Simulation summary

DFT (PBEsol) run on PtPd3 (I4/mmm), (100) surface, 5.8 Å film finished: density of states within about 0.2 eV of the Fermi level = 2.029 states/eV per atom
r2SCAN meta-GGA run on tetragonal KNa4I5 (I4/mmm) finished: hole mass (harmonic mean over directions) = 1.065 m_e
DFT (PBEsol) run on TaNb6Ru7 (C2/m), (100) surface, 9.2 Å film finished: surface energy = 2.9 J/m²
r²SCAN+D4 run on trigonal Cd4Zn4S3Se5 (P3m1), Mg dopant on a Zn site (site 2 of 4), sublattice concentration 1/12 finished: calculated widest gap near the Fermi level = 1.300 eV, calculated gap between filled and empty levels = 1.300 eV